Calculated properties

V on Mg's site in MgO (Fm-3m) (charge +1, 2 unpaired electrons, no free-carrier scattering, 1e20 defects/cm³, 300 K, relaxation-time approximation) was studied in PBEsol (partly with r2SCAN force constants) + T-matrix and Boltzmann transport (remark: the same calculation in r2SCAN missed its lab check on dopants that give free carriers; the defect's scattering is probably a little low; leaves out scattering by the defect's spin or reorientation; sensitive to a small gap between the defect's levels), where its 50% accumulation frequency of the lattice thermal conductivity equals 6.1 THz and its Λph at 50% cumulative κph equals 33 nm. Within ωB97M-V//ωB97X-D3(BJ), the gas-phase ligand exchange ScBr3 + BCl3 → ScBr2Cl + BBrCl2 (remark: not checked against measurements) is found to have a ΔrH(298 K) of 12.2 kJ/mol, a Gibbs free energy of reaction at 100 °C and 1 bar of 4.4 kJ/mol, a Gibbs free energy of reaction at 200 °C and 1 bar of 2.2 kJ/mol, a Gibbs free energy of reaction at 300 °C and 1 bar of -0.1 kJ/mol and a Gibbs free energy of reaction at 400 °C and 1 bar of -2.4 kJ/mol. Within rev-vdW-DF2, the band of the Hf-N stretch of N bonded to two C and Hf (mixed with the rock of CH3 bonded to N; 2 modes per cell) at the reacting site after the step Hf-O-H* + Hf(NMe2)4 → Hf-O-Hf(NMe2)3* + HNMe2 (earlier: HfCl4 binds at O-H and loses Cl as HCl, then H2O replaces the grafted group's Cl with OH, releasing HCl (three times)) on α-cristobalite SiO2(101) with 4.9 single silanols per nm² (1.6 nm² cell) (remark: such values missed their lab check in r2SCAN+rVV10; the product may have lower forms) is found to have a harmonic vibrational frequency (intensity-weighted average) of 524 cm⁻¹. Within r2SCAN on HSE06 geometries, the B_Ga–Fe_Ga complex in wurtzite gallium(III) nitride (charge -1, spin 2, about C1 symmetry, nucleus: Ga with 4 N at 1.91 to 1.97 Å, 3.19 Å from the atom with the most spin) is found to have a CQ(⁶⁹Ga) of -11.4 MHz and a net unpaired spin inside the atomic Voronoi polyhedron of 0.008 electrons. The band of the Si-Si stretch of SiH2 bonded to two Si (mixed with the Si-Si stretch of SiH3 bonded to Si; one mode per cell) at the reacting site after the step Si2H6(g) → Si2H5* + H* (at an adatom and the nearest rest atom (bare Si and bare Si)) on clean Si(111)-2×2 with adatoms (1.5 nm² cell) was studied in PBEsol (remark: the product may have lower forms), where its harmonic vibrational frequency equals 457 cm⁻¹. An F atom (bonded to Sn, and to 2 Cu of the surface) of intact adsorbed SnF4 on clean Cu(111) (coverage 1.14 per nm²) was studied in r2SCAN ΔSCF on r2SCAN+rVV10 geometries (remark: its lab check passed, but had no case like this; partly dissociated, with a bond stretched by over 18%), where its binding energy of the F 1s photoemission line (zero at the Fermi level, calibrated using one measured line) equals 683.64 eV. an O vacancy with 2 N in place of 2 O beside it near the interface of amorphous Al2O3 on monolayer MoS2 (1.5 Å into the amorphous Al2O3 from interface 1) was studied in HSE06+D3(BJ) (remark: one site in one model), where its total spin magnetisation in charge state 0 equals 0.00 μ_B. one Sn dopant at a first-layer Ti lattice site of the Ti(0001) slab was studied in rev-vdW-DF2 (remark: this method missed its lab check on pure metals; magnetic, but relaxed without spin; reference state: magnetic, but relaxed without spin), where its solute segregation energy (zero at the corresponding site 4.5 Å deep, negative where this site is more stable) equals -1.19 eV. Within optB86b-vdW on r2SCAN geometries, Na migration by the vacancy mechanism in ZrB2 (P6/mmm) (on Zr's site, paired with a vacancy of Zr) (remark: not checked against measurements; a lower, disordered structure isn't counted; activation energies built on it missed their lab check) is found to have a migration energy in the (001) plane of 4.89 eV, an upper limit on the migration energy for diffusion in all three dimensions of 8.30 eV and a maximum saddle-point energy of the dopant-moving jumps, with the lowest dopant–vacancy pair as zero of 1.98 eV. Within HSE06, near-interface Si dangling bond (back bonds: 2 Si, 1 O) in Al2O3 on Si(001) (0.6 Å into the Si from interface 2, the lower (001) face of Si against Al2O3, total charge 0, reaction: Si• + H2 → Si-H + H) (remark: one path at one site in one model; this method missed its lab check) is found to have a reaction energy ΔEr with non-interacting reactants and non-interacting products of 1.04 eV. NH2 adspecies on the Al termination of NiAl(100) was studied in rev-vdW-DF2, where its Bader charge on the adsorbate (net) equals -0.89 e, its ΔΦ_ads at an area of 1.0 nm² per adsorbate equals -0.36 eV and its highest adsorbate normal-mode frequency (harmonic approximation) equals 3382 cm⁻¹. An N atom (in C8H19N2Ta; bonded to 2 C and Ta) of the adsorbed product of the step O-H* + O-Ta(NtBu)(NEt2)2* → (O)2Ta(NtBu)(NEt2)* + HNEt2 (earlier: Ta(NtBu)(NEt2)3 binds at O-H and loses NEt2 as HNEt2) on a-Ta2O5 functionalized with OH at 4.7 groups/nm² (coverage 0.79 per nm²) was studied in PBEsol ΔSCF on r2SCAN+rVV10 geometries (remark: not checked against measurements; one small patch, and a learned potential made the glass; the surface is metastable, as it has a lower form; the product may have lower forms), where its N 1s core-electron binding-energy shift compared with N bonded to 2 C and Ta in isolated gas-phase Ta(NtBu)(NEt2)3 equals -0.39 eV. HCOOH* dissociation to COOH* and H* on the Ir(111) surface with 1.9 preadsorbed EtCp ligands per nm² (1.61 nm² cell) was studied in harmonic transition-state theory on optB88-vdW//rev-vdW-DF2 (remark: the same calculation in rev-vdW-DF2 missed its lab check on clean surfaces' barriers), where its 200 °C forward rate constant, log10(k/s⁻¹) equals 5.0, its 300 °C forward rate constant, log10(k/s⁻¹) equals 6.0, its 400 °C forward rate constant, log10(k/s⁻¹) equals 6.6 and its log10 kb (s⁻¹ per site, unit coverages) at 300 °C equals 2.0. Within r2SCAN on r2SCAN+rVV10 geometries, one H2 molecule in a-As2Se3 (at one cell's lowest site, centred 3.09 Å from the nearest atom of the undisturbed glass, closest contact H to Se 2.98 Å) (remark: not checked against measurements; a learned potential made the glass) is found to have a solution energy E_sol (gas-phase reference, negative = bound) of -0.01 eV. The removal of one surface atom as GeBr4(g) on mixed H/Br-terminated Ge(111), made from the one-H-per-top-Ge-atom surface by replacing 4.8 H per nm² with Br (1.25 nm² cell) was studied in HSE06//r2SCAN+rVV10 (remark: not checked against measurements; an upper bound), where its lowest removal energy found among the sites, with any ligands supplied by the surface equals 4.94 eV. Within LAK on r2SCAN geometries, an O atom (of a hydroxyl; neighbours Ga at 2.18 Å (which has 5 O), In at 2.21 Å (6 O), In at 2.45 Å (4 O); H at 0.971 Å; 0.97 Å from the defect) at interstitial H (charge -1; as a hydroxyl; nearest metals Ga at 2.5 Å, In at 2.7 Å, Ga at 2.9 Å, In at 2.9 Å and Ga at 3.1 Å) in amorphous oxide with a metal composition of In:Ga:Zn = 2:3:1 (remark: such values missed their lab check; a learned potential made the glass; metals trap two of the electrons, and in HSE06 such forms are almost never as stable as charge +1) is found to have a NQCC C_Q for ¹⁷O of -6.69 MHz and a quadrupolar asymmetry of 0.10.